Calculated properties

| Compound | Space group | Case | Method | Remark | Result |
|---|---|---|---|---|---|
| adsorbate-free Si(001)-(2×1) strained biaxially by −1.5% in the surface plane | - | reaction Sb (adatom) + Si (top layer) → Sb (top layer) + Si (adatom) (an adatom's exchange into the top layer), surface cell area 2.29 nm² | r²SCAN+rVV10 | not checked against measurements | reaction energy (ΔE_rxn) -0.34 eV |
| wurtzite aluminium nitride | - | complex of an Y substitutional on Al and a B substitutional on Al (Y_Al–B_Al), charge -1, Cs symmetry, local vibrational mode: the highest of 3, mainly a stretch of N-B | PBEsol at r²SCAN's lattice | - | harmonic vibrational frequency 990 1/cm |
| the reaction Ni(iPr-amd)2* + H* → Ni(iPr-amd)* + HiPr-amd* on Ni/Si-terminated NiSi(111) | - | HiPr-amd: N,N'-diisopropylacetamidine, iPr-amd: N,N'-diisopropylacetamidinate | rev-vdW-DF2 | the surface itself rearranges | TS Ni···N distance (bond cleavage) 3.34 Å; N···H distance in the TS geometry (bond making) 1.39 Å; magnitude of the imaginary frequency at the transition state in the rigid-slab approximation 1297 1/cm; transition-state net Bader charge of the adsorbate -1.33 e; ΔZPE‡ (forward) -0.08 eV |
| amorphous InGaZnO_x (In/Ga/Zn molar ratio 1/3/2) | - | Ga atom (bonded to 5 O; 3.85 Å from the defect) at interstitial H (charge -1; as H on metal; nearest metals Zn at 1.8 Å, In at 2.0 Å, Zn at 2.6 Å, Ga at 2.8 Å and Ga at 2.9 Å) | LAK on r²SCAN geometries | such values missed their lab check; a learned potential made the glass; usually not the lowest form at this charge | nuclear quadrupole coupling constant C_Q of ⁷¹Ga 4.4 MHz |
| interstitial H in amorphous In-Sn-O with an In/Sn atomic ratio of 5/1 | - | charge state -1, H bonded to Sn (1.74 Å) and In (1.85 Å), closest O 2.44 Å away from H | r2SCAN | a learned potential made the glass; this method's wavenumbers just missed their lab check | highest harmonic vibrational frequency of H 2102 1/cm; q_Bader(H) -0.46 e |
| Al(N(CH3)2)3 adsorbed on Al/Sc-terminated Al3Sc(111) precovered with 3.4 N(CH3)2 per nm² | - | 2.03 nm² surface supercell | optB88-vdW//rev-vdW-DF2 | the same calculation in rev-vdW-DF2 missed its lab check on clean surfaces; it binds differently on the clean surface | adsorption energy difference from the bare surface (positive if weaker) 1.32 eV |
| loss of H⁺ from the neutral complex [Mn(C4H4O6)(H2O)3] to give [Mn(C4H3O6)(H2O)3]⁻ in water | - | ligand, in any protonation state: L-tartrate | ωB97M-V/SMD//B3LYP-D4 with 12 explicit outer waters | this method missed its lab check; the method's mean absolute error on like measurements is 1.6 log units | pKa (25 °C) 7.6; standard free energy of reaction (ΔG°_r, 25 °C) 43.3 kJ/mol |
| amorphous oxide of Ga and Zn in the atomic ratio 5:1 | - | O atom (bonded to 3 Ga; 3.04 Å from the defect) at an O vacancy (charge 0; the missing O was bonded to 2 Ga and 1 Zn; nearest metals Ga at 1.6 Å, Ga at 1.6 Å, Zn at 2.3 Å, Ga at 2.9 Å and Ga at 3.2 Å) | LAK on r²SCAN geometries | such values missed their lab check; a learned potential made the glass | ¹⁷O quadrupole coupling constant (C_Q) 5.59 MHz |
| gaseous Cu(nacnac)(NH3) | - | name: ammine(N,N'-dimethyl-2,4-pentanediiminato)copper | G0W0@ωB97X-D3(BJ)//ωB97X-D3(BJ) | not checked against measurements | ionization energy of occupied level 19, counted from the highest, degenerate levels grouped 15.5 eV; ionization energy of occupied level 20, counted from the highest, degenerate levels grouped 16.2 eV; ionization energy of occupied level 21, counted from the highest, degenerate levels grouped 17.6 eV; ionization energy of occupied level 22, counted from the highest, degenerate levels grouped 17.8 eV; ionization energy of occupied level 23, counted from the highest, degenerate levels grouped 20.4 eV; ionization energy of occupied level 24, counted from the highest, degenerate levels grouped 21.4 eV |
| Ge-centred dangling bond with Si₂Ge back-bonds near the SiO2/Si0.75Ge0.25(001) interface with Si0.75Ge0.25 at its own relaxed lattice constant | - | 1.4 Å into the Si0.75Ge0.25 from interface 1, total charge 0, reaction: Ge• + H2 → Ge-H + H | r2SCAN | one path at one site in one model; the same calculation in HSE06 missed its lab check | E(separated products) − E(separated reactants) 1.59 eV |
| (-111) surface of β-ZrF4 | - | ligand transfer F* + In(CH3)3 → CH3* + InF(CH3)2, which hands CH3 to a top Zr atom (originally bonded to 6 F), surface unit cell of 1.80 nm² | r²SCAN+rVV10 | the saddle may be that of another motion | zero-point contribution to the energy of the transition state above the separated reactants 0.01 eV |
| wurtzite-structure Al0.75Sc0.25N with 6.25% anion-site occupancy by oxygen and 2.08% charge-compensating metal-site vacancies | - | (0001)-oriented film at -1% epitaxial strain, biaxial, one Al35Sc12N45O3 special quasirandom structure, uniform switching through the hexagonal layered (h-BN-type) phase | PBEsol | the same calculation in r2SCAN+rVV10 missed its lab check; real films switch at far lower fields | intrinsic coercive field from the maximum slope of the switching path, forward 28.9 MV/cm; intrinsic coercive field from the maximum slope of the switching path, backward 27.7 MV/cm |
| pristine (110) surface of rutile SnO2 | - | ordered monolayer of the amine C8H19N (R-NH2 → RNH2*, R = octyl) | rev-vdW-DF2 | not checked against measurements; sensitive to the slab's thickness; a small difference, which magnifies errors | ΔE per added molecule (2.33 → 3.11 molecules/nm², ΔE < 0 favorable) -1.8 eV |
| H3PO4-mediated hydrolysis of the Si-O bond in the Si(CH2NH2)(OH)2-OSiH3 cluster (low-k film or silane monolayer model) in aqueous solution | - | microsolvated by 3 extra waters, 1 mol/L etchant, associative route | ωB97M-V/C-PCM//B3LYP-D4 | this method missed its lab check | free energy of the product complex with respect to the isolated reactants at 25 °C -1.4 kJ/mol |
| hexagonal titanium silicocarbide (Ti3SiC2) | P6_3/mmc, no. 194 | H bound to the Ti vacancy, most stable of the nonequivalent Ti vacancy sites, H neighboring 3 Ti, one Si displaced from its regular site to a lattice site of Ti | PBEsol on rescaled r²SCAN geometries | not checked against measurements; the lone vacancy reconstructs, with one Si atom moved from its own site to a site of Ti | ZPE-uncorrected E_bind(H_i–vacancy) with attraction taken as positive 1.18 eV; Eb(H–vacancy) for interstitial H (positive = bound, incl. r²SCAN ZPE) 1.11 eV |
| As on Si's site near the interface of SiO2 on Si(001) (model 3) | - | distance to interface 2 = 1.6 Å, in a-SiO2, O coordination number 4 | HSE06 | one site in one model | spin-only total magnetic moment of the supercell, charge state 0 1 Bohr magnetons; d_min of the As atom (bond to O, q = 0) 1.757 Å; partial charge of the arsenic atom from intrinsic atomic orbitals, charge state 0 1.33 e; maximum on-site spin moment from Hirshfeld partitioning, on Si, charge state 0 0.49 Bohr magnetons |